DD-RSH-CAM run on Hg2CdS3 in Cc, S vacancy, site 4a at 0.37 0.42 0.12 (remark: further charges may be stable) finished: transition level above valence band (+2/0) = 1.16 eV, transition level below conduction band (+2/0) = 0.02 eV
r2SCAN with HSE06 band edges run on Ca5ZnO6 in C2/m, Ni on Zn's site finished: transition level above valence band (+2/+1) = 1.11 eV, transition level below conduction band (+2/+1) = 4.03 eV, transition level above valence band (+1/0) = 1.21 eV, transition level below conduction band (+1/0) = 3.93 eV, transition level above valence band (0/-1) = 4.25 eV, transition level below conduction band (0/-1) = 0.89 eV
r2SCAN with HSE06 band edges run on Mg2P2Zn in P3m1, Li substituting for Zn (Li_Zn) finished: transition level above valence band (0/-1) = 0.01 eV, transition level below conduction band (0/-1) = 1.64 eV
DFT-HSE06 run on RuP3 in P-1, P vacancy, site 2i at 0.16 0.78 0.34 (remark: further charges may be stable) finished: transition level above valence band (+1/0) = 0.91 eV, transition level below conduction band (+1/0) = 1.02 eV, transition level above valence band (0/-1) = 1.17 eV, transition level below conduction band (0/-1) = 0.75 eV, transition level above valence band (-1/-2) = 1.55 eV, transition level below conduction band (-1/-2) = 0.38 eV
r2SCAN with HSE06 band edges run on CaO10S3 in P21/c, Ca vacancy (V_Ca) (remark: further charges may be stable) finished: transition level above valence band (-1/-2) = 2.87 eV, transition level below conduction band (-1/-2) = 4.41 eV
DFT-HSE06 run on monoclinic HfO2 in P21/c, Sr-Lu pair (Sr_Hf–Lu_Hf) (remark: the host may rearrange around Lu_Hf–Sr_Hf(-1)) finished: transition level above valence band (-1/-3) = 1.68 eV, transition level below conduction band (-1/-3) = 4.01 eV
DFT-HSE06 run on ordered inverse spinel Ga2MgO4 in P4122, Zn substituting for Ga (Zn_Ga), crystallographic site 4c, frac. coords. [0.25, 0.25, 0.38] (remark: further charges may be stable) finished: transition level above valence band (0/-1) = 0.80 eV, transition level below conduction band (0/-1) = 3.95 eV
DD-RSH-CAM run on LaSe2 in P21/c, As substituting for Se (As_Se), at (0.5, 0.68, 0.38) on a 4e lattice site finished: transition level above valence band (0/-1) = 0.00 eV, transition level below conduction band (0/-1) = 0.58 eV
DFT-HSE06 run on CuSe3ThTl in Cmcm, Se self-interstitial (Se_i) (remark: further charges may be stable) finished: transition level above valence band (0/-2) = 1.87 eV, transition level below conduction band (0/-2) = 0.38 eV
DD-RSH-CAM run on AgInO8S2 in C2/m, Ag antisite on the In site (Ag_In) (remark: further charges may be stable) finished: transition level above valence band (-1/-2) = 3.58 eV, transition level below conduction band (-1/-2) = 3.51 eV
r2SCAN+rVV10 with HSE06 band edges run on Cd4SeTe3 in Pmm2, In substituting for Cd (In_Cd), site at 0 0 0, multiplicity 1, Wyckoff letter a finished: transition level above valence band (+1/0) = 1.38 eV, transition level below conduction band (+1/0) = 0.01 eV
r2SCAN with HSE06 band edges run on Ba3F10Hf in Cmcm, Hf self-interstitial (Hf_i) finished: transition level above valence band (+4/+2) = 5.60 eV, transition level below conduction band (+4/+2) = 3.35 eV, transition level above valence band (+2/+1) = 6.65 eV, transition level below conduction band (+2/+1) = 2.30 eV
r2SCAN with HSE06 band edges run on CaGa2O4 in P21/c, Ca vacancy, site 4e at -0.0 0.21 0.13 finished: transition level above valence band (-1/-2) = 2.05 eV, transition level below conduction band (-1/-2) = 2.83 eV
DFT-HSE06 run on alpha-quartz O2Si, H substituting for O (H_O) finished: transition level above valence band (+1/0) = 5.01 eV, transition level below conduction band (+1/0) = 2.80 eV, transition level above valence band (0/-1) = 5.17 eV, transition level below conduction band (0/-1) = 2.64 eV
DFT-HSE06 run on O4ScV in Cmcm, Sc antisite on the vanadium site (Sc_V) finished: transition level above valence band (+4/+3) = 0.25 eV, transition level below conduction band (+4/+3) = 4.38 eV
DFT-HSE06 run on pseudocubic P4Si3 in P-43m, O substituting for P (O_P) finished: transition level above valence band (+1/0) = 0.63 eV, transition level below conduction band (+1/0) = 0.39 eV, transition level above valence band (0/-1) = 0.92 eV, transition level below conduction band (0/-1) = 0.09 eV
DFT-HSE06 run on monoclinic ZrO2 in P21/c, Ag on Zr's site finished: transition level above valence band (+1/0) = 0.65 eV, transition level below conduction band (+1/0) = 4.61 eV, transition level above valence band (0/-1) = 0.79 eV, transition level below conduction band (0/-1) = 4.46 eV, transition level above valence band (-1/-2) = 2.03 eV, transition level below conduction band (-1/-2) = 3.23 eV
DFT-HSE06 run on InTa(PO4)2(SO4) in Cc, Cl on O's site, site 4a at 0.44 0.45 0.36 finished: transition level above valence band (+1/-1) = 4.07 eV, transition level below conduction band (+1/-1) = 0.97 eV
DD-RSH-CAM run on As7Ga8P in F-43m, P antisite on the Ga site (P_Ga), at (0.13, 0.13, 0.13) on a 16e lattice site (remark: further charges may be stable) finished: transition level above valence band (+2/+1) = 0.71 eV, transition level below conduction band (+2/+1) = 0.92 eV, transition level above valence band (+1/0) = 0.99 eV, transition level below conduction band (+1/0) = 0.64 eV
DFT-r2SCAN run on diamond cubic Si in Fd-3m, Au on Si's site next to P on Si's site finished: transition level above valence band (+1/0) = 0.14 eV, transition level above valence band (0/-1) = 0.62 eV
DFT-HSE06 run on Ca2ZrO4 in Pbam, Ca on Zr's site (remark: further charges may be stable) finished: transition level above valence band (0/-1) = 0.52 eV, transition level below conduction band (0/-1) = 4.95 eV, transition level above valence band (-1/-2) = 1.25 eV, transition level below conduction band (-1/-2) = 4.21 eV
r2SCAN+rVV10 with HSE06 band edges run on As4Ca3In2 in Pnnm, In self-interstitial (In_i) finished: transition level above valence band (+3/+2) = 0.21 eV, transition level below conduction band (+3/+2) = 0.66 eV, transition level above valence band (+2/+1) = 0.30 eV, transition level below conduction band (+2/+1) = 0.57 eV, transition level above valence band (+1/0) = 0.87 eV, transition level below conduction band (+1/0) = 0.01 eV
DFT-HSE06 run on PRuS in P21/c, P vacancy (V_P) (remark: further charges may be stable) finished: transition level above valence band (+1/0) = 0.36 eV, transition level below conduction band (+1/0) = 0.87 eV, transition level above valence band (0/-1) = 0.71 eV, transition level below conduction band (0/-1) = 0.53 eV
DFT-HSE06 run on HfO4Zr in Pc, Y-Ga pair (Y_Hf–Ga_Hf), alloy with ordered site occupancy finished: transition level above valence band (-1/-2) = 1.09 eV, transition level below conduction band (-1/-2) = 4.50 eV